The Sc–Y complex (Sc_Hf–Y_Hf) in monoclinic HfO2 (charge -1, spin 1/2, about C1 symmetry, nucleus: O with 2 Hf at 2.03 to 2.12 Å and 1 Sc at 2.06 Å, 2.8 Å from the atom with the most spin) was studied in r²SCAN on HSE06 geometries (remark: this charge is never the stable one), where its ¹⁷O nuclear quadrupole coupling e²Qq/h equals -1.20 MHz and its Voronoi spin population of the atom equals 0.068 electrons.